DFT results

When MoO(CH3)Cl3 adsorbed on the Mo(321) surface is calculated with rev-vdW-DF2 (remark: some starts fell apart, so it may be short-lived), the minimum Mo-Mo bond length between adsorbate and surface is 2.52 angstrom, the nearest-neighbour Cl_ads–Mo_surf distance is 2.39 angstrom, the nearest-neighbour O_ads–Mo_surf distance is 2.01 angstrom, the Mo-C bond length of the adsorbed species is 2.18 angstrom, the C-H bond length of the adsorbed species is 1.10 angstrom and the length of the longest Mo-Cl bond within the adsorbed species is 2.75 angstrom.